Simulation summary

When a neutral He interstitial defect in rubidium silver indium chloride (RbAgInCl6) (space group C2, monoclinic) (27-atom supercell) is calculated with r²SCAN (remark: doubtful: the average over energy may be far from the value at the Fermi level itself, and can even change the other way), the density of states within about 0.4 eV of the Fermi level is 0.319 states/eV per atom.
When a Zr substitutional on Ti (site 1 of 2) in titanium trialuminide (TiAl3) (space group I4/mmm, tetragonal) (x_Zr = 25%) is calculated with mBEEF, the density of states within about 0.4 eV of the Fermi level is 0.359 states/eV per atom.
When a Nb substitutional on Ta (next to 8 Co and 4 Ru) in Ta-Ru-Co compound Ta2Ru3Co3 (space group P-4m2, tetragonal) (sublattice concentration 1/8) is calculated with r2SCAN+rVV10, the density of states within about 0.4 eV of the Fermi level is 1.004 states/eV per atom.
When a Nb substitutional on Ti in 1T-titanium(IV) telluride (space group P-3m1, trigonal) (sublattice concentration 1/9) is calculated with r2SCAN+D3(BJ), the density of states within about 0.4 eV of the Fermi level is 0.481 states/eV per atom.
When the Pt-Cu-Al compound Pt2Cu4Al (space group Cm, monoclinic) is calculated with LDA, the density of states within about 0.4 eV of the Fermi level is 0.391 states/eV per atom.
When Hg substituting for Au in Sr2AuGa4Ge3 (space group P-4m2) (1 in 4) is calculated with r²SCAN, the density of states within about 0.4 eV of the Fermi level is 0.283 states/eV per atom.
We ran r²SCAN on a Zn substitutional on Ir in A15 V3Ir (space group Pm-3n, cubic) (sublattice concentration 1/8) and found that its density of states within about 0.4 eV of the Fermi level is 0.791 states/eV per atom.
When WTi2VC4 (space group R-3m) is calculated with AM05, the density of states within about 0.4 eV of the Fermi level is 0.376 states/eV per atom.